Computed values

Within PBEsol ΔSCF on r²SCAN+rVV10 geometries, an O atom (bonded to H and C) of intact adsorbed EtCOOH on uncovered (0001) face of cobalt (surface concentration Γ = 1.19 nm⁻²) (remark: not checked against measurements) is found to have a core-level O 1s binding-energy shift (relative to O bonded to H and C in gaseous EtCOOH, after adding the adsorbate-free surface's work function) of -1.37 eV. Within r²SCAN, Mg on Zr's site next to Nb on Zr's site in monoclinic ZrO2 [P21/c] (charge -1) is found to have a Bader charge of one O atom 0.5 Å from the defect center of -1.19 e, a Bader charge of one O atom 2.3 Å from the defect center of -1.26 e, a Bader charge of one O atom 2.5 Å from the defect center (lower value of the 2 types at that distance) of -1.38 e, a Bader charge on a single O atom at 2.5 Å from the defect centre, the higher of 2 distinct values there of -1.25 e, a Bader charge of one Zr atom 2.7 Å from the defect center of 2.65 e and a 3-atom average of the O net atomic charge (Bader) at 2.9 Å from the defect center of -1.33 e. oxygen interstitial in a-InGaZnO$_{4}$ (at a site where it rests at charge 0 as a peroxide ion, with O bonded to Ga at 2.00 Å, Zn at 2.28 Å, and O bonded to Ga at 1.93 Å, Zn at 2.14 Å, In at 2.43 Å, Fermi level at the conduction band minimum, against ½O2) was studied in r²SCAN (remark: a learned potential made the glass; not checked against measurements, and a related check on crystals missed; a single hole may be bound too weakly; one site in one model), where its ΔE$_{f}$ (charge -1) equals -0.23 eV. Within LAK on r²SCAN geometries, an In atom (with a share of the trapped electrons; neighbours O at 2.05, 2.16, 2.20, 2.31 and 2.42 Å; nearest metal Zn at 2.98 Å; 2.14 Å from the defect) at an O vacancy with one H 3.4 Å away (charge -1; as H on metal; the missing O was bonded to 1 In, 1 Ga and 2 Zn; the metals nearest to the vacant site are In at 1.4 Å, In at 2.1 Å, In at 2.1 Å, Zn at 3.0 Å and Ga at 3.4 Å) in amorphous In-Ga-Zn oxide (In:Ga:Zn = 4:2:3) (remark: such values missed their lab check, which had only other elements; a learned potential made the glass; metals trap two of the electrons, and in HSE06 such forms are almost never as stable as charge +1) is found to have a ¹¹⁵In NQCC (C_Q) of -210 MHz and a quadrupolar asymmetry of 0.34.